Simulation summary

| Compound | Symmetry | System | Theory | Remark | Result |
|---|---|---|---|---|---|
| α-cristobalite SiO$_2$(101) surface with 4.9 single silanol groups per nm² | - | O atom (in C12H29O4Zr; bonded to H, C and Zr; donating an H bond to O) of reacted Zr(OiPr)4 (turned into C12H29O4Zr (with H from the slab, on O)), adsorbed at an areal density of 0.61/nm² | r2SCAN on r2SCAN+rVV10 geometries | other products may be lower | net Bader charge of the oxygen atom in the ground state -1.23 e; Q$_{Bader}$ of O (final state, incl. core-hole charge) -0.80 e; number of electrons gained by the adsorbate on core-hole formation from Bader analysis, which overestimates the charge transfer 0.09 |
| γ-InSe (R3m) with 3.12 at.% of the Se sublattice occupied by As (5.3×10^20 cm^-3) | - | 3D bulk layered phase, charge-neutral ordered dopants, site bonded to 3 In, lower half of its layer along z, undoped r2SCAN+rVV10 cell, 3m dopant site, no spin-orbit | LAK on r2SCAN+rVV10 geometries | the same calculation in HSE06 missed its lab check; another form is close in energy, and other methods may prefer it | calculated dopant-induced band-gap change ΔE$_g$ between host-derived band edges -0.091 eV |
| cleavage of the Ti–O bond of Ti(OH)$_3$–OSi(OH)$_3$, a molecular model of titanium silicate, by HF together with H$_3$O⁺ in water | - | explicit solvation by 3 extra waters, 1 molar etchant in preassociated form, bond from metal to entering group formed first | ωB97M-V/SMD//B3LYP-D4 | this method missed its lab check; the metal has fewer neighbors than in many solids, so may react far more easily than its film; the metal may hold too few waters; ωB97M-V's barriers on metals are below measured ones; forms with a further bridge, which can be much lower, were left out | gas-phase electronic energy component of the Gibbs free energy of activation at 25 °C 57.4 kJ mol⁻¹; contribution of implicit solvation to the free energy of activation at 25 °C -16.9 kJ mol⁻¹; ΔZPE‡ at 25 °C -1.8 kJ mol⁻¹; −TΔS‡ at 25 °C 0.8 kJ mol⁻¹ |
| amorphous InGaZnO_x (In/Ga/Zn molar ratio 3/2/1) | - | In atom (bonded to 5 O; 3.59 Å from the defect) at interstitial H (charge +1; as a hydroxyl; nearest metals In at 2.6 Å, In at 2.7 Å, In at 2.7 Å, Ga at 2.8 Å and In at 3.0 Å) | DFT (r2SCAN) | such values missed their lab check, which had only other elements; a learned potential made the glass | ¹¹⁵In quadrupolar coupling constant C_Q -182 MHz; quadrupolar asymmetry parameter η$_Q$ 0.82 |
| the reaction SiH3CH3* → CH3* + SiH3* on Si-terminated NbSi2(10-12) precovered with 6.5 Br per nm² | - | 1.53 nm² cell | rev-vdW-DF2 | this method missed its lab check on clean surfaces' barriers; the surface itself rearranges; the layer rearranges into a higher form than its reference, and a lower one may exist; the clean surface was searched harder than the layer; it binds differently on the clean surface | transition-state energy relative to that on the clean surface, both referenced to the gas phase 1.08 eV |
| Si-Si scission by F⁻(aq) (Si model cluster: SiH(SiH$_3$)$_2$-SiH$_3$) | - | cluster-continuum, 1 added explicit waters, etchant at 1 M, addition–elimination via an adduct | ωB97M-V/SMD//B3LYP-D4 | this method missed its lab check; no saddle was found, so a constrained structure stands in for it; with so few waters the separated reactants lie too high, so the etchant seems too reactive | E$_{el}$(TS1, Si-F formation) − E$_{el}$(separated reactants) -22.1 kJ mol⁻¹ |
| CH$_3$CH(CH$_3$)OH(ads) → CH$_3$C(CH$_3$)OH(ads) + H(ads) on Mo(110) at a Cl precoverage of 8.0 nm⁻² | - | 1.12 nm² of surface per periodic cell | optB88-vdW//rev-vdW-DF2 | the same calculation in rev-vdW-DF2 missed its lab check on clean surfaces' barriers; the layer rearranges into a higher form than its reference, and a lower one may exist; the barrier may be too low, as DFT didn't follow the whole path | forward activation barrier from the adsorbed reactant 1.54 eV; transition-state energy relative to the gas-phase reactant 0.92 eV |
| monoclinic hafnium(IV) oxide | P2$_1$/c | pair made of a substitutional carbon impurity at the oxygen site and a substitutional tin impurity at the hafnium site (C$_{\mathrm{O}}$–Sn$_{\mathrm{Hf}}$), charge +2, on the O site with 3 Hf at 2.04 to 2.14 Å, atom: O with 1 C at 1.44 Å and 2 Hf at 2.16 to 2.17 Å, 1.4 Å from the defect | r2SCAN ΔSCF | such values missed their lab check | O 1s BE shift referenced to the same crystallographic site in the pristine host 1.80 eV; O 1s core-level binding energy shift relative to the average over O sites in the perfect crystal 1.56 eV; O 1s BE shift due to initial-state effects, relative to the same lattice site in the pristine bulk 1.62 eV; ΔE$_B$(O 1s) due to final-state effects (vs. the same site in the pristine host) 0.18 eV |
| O interstitial near the amorphous ZrO$_2$/amorphous Al$_2$O$_3$ interface | - | 5.3 Å from interface 1 in a-ZrO$_2$, bonded to 3 Zr for q = +2 and to 3 Zr for q = -2 | hybrid DFT (HSE06) | one site in one model | spin-only total magnetic moment of the supercell, charge state 0 0.00 Bohr magnetons; closest-neighbor bond length of the O atom, to another O, charge state 0 1.418 Å; IAO charge of the O atom, charge state 0 -0.45 e |
| 4H-carborundum | - | pair made of a substitutional fluorine impurity at the carbon site and a substitutional vanadium impurity at the silicon site, polytype 4H, defect charge +2, local symmetry C1 | DFT (r2SCAN) | - | defect bond length d_F-Si (shortest) 1.863 Å; total spin magnetic moment 2 Bohr magnetons |
| amorphous InGaZnO_x (In/Ga/Zn molar ratio 2/1/1) | - | In atom (neighbours O at 2.09, 2.12, 2.18 and 2.24 Å; H at 2.09 Å; nearest metal Zn at 3.11 Å; 2.09 Å from the defect) at an O vacancy with one H 2.0 Å away (charge 0; as H on metal; the missing O was bonded to 2 In and 2 Zn; the metals nearest to the vacant site are In at 2.1 Å, In at 2.2 Å, Zn at 2.2 Å, Zn at 2.4 Å and Zn at 3.4 Å) | LAK on r2SCAN geometries | a learned potential made the glass; it may ionize in a larger cell; this form is never the stable one in HSE06 | local s spin magnetization inside the PAW sphere 0.019 electrons; p-orbital spin population in the atom's PAW sphere 0.023 electrons; atomic d spin population ρ$_d$ within the PAW radius 0.007 electrons |
| Si diffusion along the coincidence interface of Rh(111) with Ti-terminated TiN(111) | - | matched at 16:13 surface cells, rotated by 13.9°, TiN strained by -0.4% and -0.4% | DFT (PBEsol) | the same calculation in r2SCAN missed its lab check; an idealized interface | [$\bar{1}$01] diffusion activation energy, migration plus any defect formation 2.97 eV; [1$\bar{2}$1] diffusion activation energy, migration plus any defect formation 2.97 eV; activation energy difference relative to bulk diffusion, along the easiest direction -0.27 eV; activation energy of the triple product sδD_gb minus that of bulk diffusion (easiest direction) -0.27 eV |
| the (20-21)[1-210] symmetric tilt grain boundary in hcp Ru | - | pulled along its normal at 0 K with the lateral lattice held, 44-site bicrystal 2.7 Å across at its narrowest with boundaries 13 Å apart, 450 eV cutoff, strain counted from the clean bicrystal's length, tension positive | DFT (PBEsol) | - | normal stress at 0% strain 0.1 GPa; normal stress at 3% strain 15.9 GPa; normal stress at 6% strain 27.8 GPa; normal stress at 9% strain 36.1 GPa; normal stress at 12% strain 39.3 GPa; normal stress at 12.75% strain 39.3 GPa |
| transport of a substitutional Ge atom with an accompanying vacancy on the Ni sublattice along the Σ3 (111)[1$\bar{1}$0] symmetric tilt grain boundary of CsCl-prototype NiAl | - | - | DFT (r2SCAN) | not checked against measurements | defect segregation energy with respect to bulk NiAl (negative = bound) -1.35 eV |
| amorphous oxide of Ga and Zn in the atomic ratio 1:5 | - | O atom (bonded to 1 Ga and 2 Zn; 3.67 Å from the defect) at an O vacancy (charge +2; the missing O was bonded to 2 Ga and 1 Zn; nearest metals Ga at 1.9 Å, Zn at 2.2 Å, Zn at 3.3 Å, Zn at 3.5 Å and Zn at 3.5 Å) | HSE06 on r2SCAN geometries | such values missed their lab check; a learned potential made the glass; includes a lasting rearrangement of the glass | C_Q (e²qQ/h) of ¹⁷O 5.55 MHz |
| TaCl$_5$ adsorbed on fluorinated bixbyite Y$_2$O$_3$(111) with 3.1 bridging F per nm² | - | molecular adsorbate, areal density 0.52 nm⁻² | ωB97M-V//r2SCAN+rVV10 | not checked against measurements | ΔE$_{ads}$ (negative means binding) -3.40 eV |